| Compound | Space group | Case | Method | Remark | Result |
|---|---|---|---|---|---|
| IrScY(010) surface | Pnma | slab thickness = 12.7 Å | DFT (r2SCAN) | - | avg. NN distance rNN 2.665 Å; film thickness t from the outermost nuclear positions 10.74 Å; minimum nearest-neighbour distance 2.546 Å |
| YScIrNi | F-43m | (110) surface, 6.9 Å film | DFT (r2SCAN) | - | avg. NN distance rNN 2.752 Å; film thickness t from the outermost nuclear positions 4.994 Å; minimum nearest-neighbour distance 2.637 Å |
| Ni₂FeMn(112̄0) surface | R3m | slab thickness = 7.3 Å | DFT (PBEsol) | doubtful | avg. NN distance rNN 2.379 Å; film thickness t from the outermost nuclear positions 6.232 Å; minimum nearest-neighbour distance 2.358 Å |
| GaRh₆Sc₅(001) surface | Immm | slab thickness = 6.7 Å | DFT (r2SCAN) | - | avg. NN distance rNN 2.652 Å; film thickness t from the outermost nuclear positions 4.720 Å; minimum nearest-neighbour distance 2.592 Å |
| InAg₂ScO₄(101̄0) surface | P3̄m1 | slab thickness = 5.6 Å | hybrid DFT (HSE06) | - | avg. NN distance rNN 2.050 Å; film thickness t from the outermost nuclear positions 4.728 Å; minimum nearest-neighbour distance 2.003 Å |
| Zn₄BeS₅(112̄0) surface | R3m | slab thickness = 3.7 Å | hybrid DFT (HSE06) | - | avg. NN distance rNN 2.181 Å; film thickness t from the outermost nuclear positions 2.273 Å; minimum nearest-neighbour distance 2.001 Å |
| Ca3Ag2Ge4 | C2/m | (010) surface, 4.4 Å film | DFT (PBEsol) | - | avg. NN distance rNN 2.686 Å; film thickness t from the outermost nuclear positions 2.493 Å; minimum nearest-neighbour distance 2.480 Å |
| Ir₅W₄Mg(110) surface | P4/mmm | slab thickness = 5.9 Å | DFT (r2SCAN) | - | avg. NN distance rNN 2.644 Å; film thickness t from the outermost nuclear positions 4.655 Å; minimum nearest-neighbour distance 2.527 Å |
| Mg₂SiO₄ (magnesium orthosilicate) | Fddd | (001) surface, slab thickness = 10.8 Å | hybrid DFT (HSE06) | - | avg. NN distance rNN 1.735 Å; film thickness t from the outermost nuclear positions 9.577 Å; minimum nearest-neighbour distance 1.623 Å |
| CoFe₂(112̄0) surface | P6̄m2 | slab thickness = 3.6 Å | DFT (PBEsol) | - | avg. NN distance rNN 2.339 Å; film thickness t from the outermost nuclear positions 2.738 Å; minimum nearest-neighbour distance 2.309 Å |
| TiCeGe(100) surface | I4/mmm | slab thickness = 4.0 Å | DFT (PBEsol) | - | avg. NN distance rNN 2.699 Å; film thickness t from the outermost nuclear positions 2.294 Å; minimum nearest-neighbour distance 2.562 Å |
| Zr₂N₂O(100) surface | C2/m | slab thickness = 9.5 Å | hybrid DFT (HSE06) | - | avg. NN distance rNN 2.017 Å; film thickness t from the outermost nuclear positions 7.793 Å; minimum nearest-neighbour distance 1.903 Å |
| ordered Sc₀.₈Ga₀.₂N(001) surface | Immm | slab thickness = 7.8 Å | hybrid DFT (HSE06) | - | avg. NN distance rNN 2.143 Å; film thickness t from the outermost nuclear positions 6.066 Å; minimum nearest-neighbour distance 2.115 Å |
| ordered Hg₀.₂₅Zn₀.₇₅S₀.₇₅Te₀.₂₅(112̄0) surface | P3m1 | slab thickness = 10.0 Å | hybrid DFT (HSE06) | - | avg. NN distance rNN 2.371 Å; film thickness t from the outermost nuclear positions 9.071 Å; minimum nearest-neighbour distance 2.241 Å |
| ordered Cd₀.₆Zn₀.₄Se₀.₂Te₀.₈(100) surface | I4̄m2 | slab thickness = 6.6 Å | hybrid DFT (HSE06) | - | avg. NN distance rNN 2.660 Å; film thickness t from the outermost nuclear positions 4.987 Å; minimum nearest-neighbour distance 2.431 Å |
| Ba2MgAsSb | - | (100) film, about 10 Å thick (on the ordered crystal's own axes), with Ca for the outermost Ba | DFT (PBEsol) | - | avg. NN distance rNN 2.896 Å; thickness between the outermost atoms 7.494 Å; nearest-neighbour separation between a substitutional atom and the host film 2.870 Å |